First-principles data

At the transition-state theory on optB88-vdW//r2SCAN+rVV10 level, the reaction O-H* + Mo(MeCp)(CO)2(NO) → O-Mo(CO)2(NO)* + MeCpH (Mo(MeCp)(CO)2(NO) = dicarbonyl(methylcyclopentadienyl)(nitrosyl)molybdenum) at a full inhibitor layer of bis(dimethylamino)dimethylsilane (bound by SiMe2(NMe2)2 + H* → SiC4H12N* + C2H7N; 2.1 per nm²), less one molecule per cell, on a-SiO2 (4.1 OH/nm²) (in-plane cell area 1.45 nm², pressure of the gas 10 Pa) (remark: not checked against measurements; a higher saddle may lie on the way; an unconfirmed saddle; one patch of a glass that a learned potential made; the reference layer relaxed to a lower form; the slab has a lower form; with estimated vibrations) shows a log10 of the net rate per site in s⁻¹, ignoring competing reactions (150 °C) of -11.3, a log10 of the net rate per site in s⁻¹, ignoring competing reactions (250 °C) of -9.5 and a log10 of the net rate per site in s⁻¹, ignoring competing reactions (350 °C) of -8.3. According to optB88-vdW//r2SCAN+rVV10, the reaction Ru(tmm)(CO)3 → Ru(tmm)(CO)2* + CO (Ru(tmm)(CO)3 = tricarbonyl(trimethylenemethane)ruthenium) at a full inhibitor layer of bis(dimethylamino)dimethylsilane (bound by SiMe2(NMe2)2 + H* → SiC4H12N* + C2H7N; 2.0 per nm²), less one molecule per cell, on model native oxide of Mo: a-MoO3, 4.1 OH nm⁻² (supercell area of 1.46 nm²) (remark: not checked against measurements; an unconfirmed saddle; one patch of a glass that a learned potential made) has a transition-state energy (relative to the separated reactants) of 0.71 eV, an activation barrier (from the adsorbed state) of 1.86 eV and a shift of the transition-state energy by the inhibitor (inhibited less uninhibited surface, each at its best site) of 0.22 eV. According to transition-state theory on optB88-vdW//r2SCAN+rVV10, Mo(CO)6 adsorbed on a full inhibitor layer of 1-octanethiol (bound by OctSH → C8H17S* + ½ H2; 5.6 per nm²) on TiN (100), bare (supercell area of 1.78 nm²) (remark: not checked against measurements; with estimated vibrations) has a log10 of the rate constant of molecular desorption in s⁻¹ (150 °C) of 12.7. At the transition-state theory on r2SCAN+rVV10 (no better than guessing on published processes) level, the initial uptake of RuO4 with no inhibitor on Si(110), with one H on each top Si atom versus amorphous SiO2 with 4.1 OH per nm² (precursor at 10 Pa) (remark: this method missed its lab check on sticking probabilities; first steps on ideal surfaces, not a film's selectivity; one patch of a glass that a learned potential made; the limits are for a further step that takes 1 s or no time; the slab has a lower form; this approach missed its lab check on selectivity; uptake on H-terminated Si(110) may be too low) shows a lower limit of log10 of the uptake rate on H-terminated Si(110) over that on SiO2 (150 °C) of 9.6, a lower limit of log10 of the uptake rate on H-terminated Si(110) over that on SiO2 (250 °C) of 8.0, a lower limit of log10 of the uptake rate on H-terminated Si(110) over that on SiO2 (350 °C) of 6.9, a upper limit of log10 of the uptake rate on H-terminated Si(110) over that on SiO2 (150 °C) of 21.6, a upper limit of log10 of the uptake rate on H-terminated Si(110) over that on SiO2 (250 °C) of 20.0 and a upper limit of log10 of the uptake rate on H-terminated Si(110) over that on SiO2 (350 °C) of 18.9. At the RPBE//r2SCAN+rVV10 level, the reaction Ru(acac)3 → C15H20O6Ru* + H* (by C-H scission; Ru(acac)3 = tris(acetylacetonato)ruthenium) on bare Pt(111) surface (supercell area of 1.67 nm²) (remark: not checked against measurements; its electronic state is in doubt) shows a reaction energy (from the separated reactants to the adsorbed products) of 1.28 eV. At the optB88-vdW//r2SCAN+rVV10 level, (cyclopentadienyl)tris(dimethylamido)hafnium adsorbed on a full inhibitor layer of 1-octanethiol (bound by OctSH → C8H17S* + ½ H2; 6.1 per nm²), less one molecule per cell, on bare W(110) surface (supercell area of 1.48 nm²) (remark: not checked against measurements) shows a molecular adsorption energy (negative if bound) of -0.81 eV. According to transition-state theory on rev-vdW-DF2//r2SCAN+rVV10, the reaction Ru(EtCp)2 → C14H17Ru* + H* (by C-H scission; Ru(EtCp)2 = bis(ethylcyclopentadienyl)ruthenium) at a full inhibitor layer of (dimethylamino)trimethylsilane (bound by SiMe3(NMe2) → SiC5H14N* + ½ H2; 2.0 per nm²) on bare Cu(100) surface (in-plane cell area 1.01 nm², pressure of the gas 10 Pa) (remark: not checked against measurements; assumes that the H is carried off; crowded by its periodic images; with estimated vibrations) has a log10 of the net rate per site in s⁻¹, ignoring competing reactions (150 °C) of -16.5, a log10 of the net rate per site in s⁻¹, ignoring competing reactions (250 °C) of -13.5 and a log10 of the net rate per site in s⁻¹, ignoring competing reactions (350 °C) of -11.4. At the r2SCAN+rVV10 level, the reaction O-H* + Hf(NMe2)4 → O-Hf(NMe2)3* + HNMe2 (Hf(NMe2)4 = tetrakis(dimethylamido)hafnium) at a full inhibitor layer of butylphosphonic acid (bound by BuPO3H2 → PC4H10O3* + H*; 2.8 per nm²) on wurtzite CoO(0001) with 5.7 bridging OH per nm² (a model of cobalt's native oxide) (1.40 nm² cell) (remark: a surface atom is drawn up, over an unknown barrier; an unconfirmed saddle; other bonds change too) shows a reacting H-N distance at the transition state of 1.41 Å, a reacting Hf-O distance at the transition state of 2.21 Å, a reacting O-H distance at the transition state of 1.13 Å and a reacting Hf-N distance at the transition state of 2.24 Å. At the r2SCAN+rVV10 level, H2 adsorbed on amorphous HfO2 surface of 6.7 OH/nm² carrying the O-WF5* product of the WF6 step O-H* + WF6 → O-WF5* + HF (supercell area of 1.19 nm²) (remark: one patch of a glass that a learned potential made; the precursor's own reaction is doubtful) shows a change in the cell's dipole moment on adsorption (positive if its positive end points outward) of 0.04 e Å, a zero-point correction to the adsorption energy of 0.08 eV and a harmonic entropy of adsorption (250 °C, 1 bar) of -86 J/(mol K). According to transition-state theory on ωB97M-V//r2SCAN+rVV10, the reaction F* + Hf(MeCp)2Me(OMe) → Me* + Hf(MeCp)2F(OMe) (Hf(MeCp)2Me(OMe) = methoxo(methyl)bis(methylcyclopentadienyl)hafnium) on fluorine-functionalized amorphous Al2O3 at a coverage of 7.2 F/nm² (in-plane cell area 2.22 nm², pressure of the gas 10 Pa) (remark: r2SCAN+rVV10 missed its lab check on sticking probabilities; a lower path may exist; an unconfirmed saddle; one patch of a glass that a learned potential made; other bonds change too; the slab has a lower form; with estimated vibrations) has a log10 of the net rate per site in s⁻¹, ignoring competing reactions (150 °C) of -7.8, a log10 of the net rate per site in s⁻¹, ignoring competing reactions (250 °C) of -4.0, a log10 of the net rate per site in s⁻¹, ignoring competing reactions (350 °C) of -1.4 and a log10 of the net rate per site in s⁻¹, ignoring competing reactions (450 °C) of -0.6. According to optB88-vdW//r2SCAN+rVV10, the reaction N-H* + MoCp2H2 → N-MoH(C5H5)2* + H2 (MoCp2H2 = bis(cyclopentadienyl)dihydridomolybdenum) at a full inhibitor layer of acetic acid (bound by AcOH + NH2* → C2H3O2* + NH3; 4.3 per nm²) on amorphous Si3N4 with 4.3 NH2 and 4.3 NH per nm² (1.16 nm² cell) (remark: not checked against measurements; a spectator ligand has slipped on or left its metal; an unconfirmed saddle; its edge-sharing tetrahedra may be unusually reactive; one patch of a glass that a learned potential made; the slab has a lower form) has a transition-state energy (relative to the separated reactants) of 2.12 eV, an activation barrier (from the adsorbed state) of 3.16 eV and a shift of the transition-state energy by the inhibitor (inhibited less uninhibited surface, each at its best site) of 0.54 eV. According to optB88-vdW//r2SCAN+rVV10, the reaction [O]* + MoOF4 → F* + [O]MoOF3* at a full inhibitor layer of acetic acid (bound by AcOH → C2H3O* + O* + ½ H2; 3.9 per nm²) on bare Mo(110) surface (supercell area of 1.54 nm²) (remark: not checked against measurements) has a reaction energy (from the separated reactants to the adsorbed products) of -1.83 eV.